Simulation summary

Within PBEsol, lithium replacing carbon in β-carborundum (relaxed off-site Li, interstitial–vacancy-like configuration, defect charge +3) (remark: from a small supercell, whose images affect the defect strongly) is found to have an interatomic distance from Li to each of its 3 nearest C among the neighbours of Li and of its original site of 1.94 Å, a longitudinal force constant between Li and each of the 3 nearest C atoms neighboring it or its starting site of 4.5 eV/Å², an interatomic distance from Li to each of its 3 nearest Si among the neighbours of Li and of its original site of 2.30 Å, a longitudinal force constant between Li and each of the 3 nearest Si atoms neighboring it or its starting site of 4.4 eV/Å², an interatomic distance between Li and the 4th through 6th closest of the silicon atoms adjacent to it or to its unrelaxed position of 2.35 Å and a Li–Si bond-stretching force constant (4th to 6th closest Si atoms among the neighbours of Li and of its original site) of 3.5 eV/Å².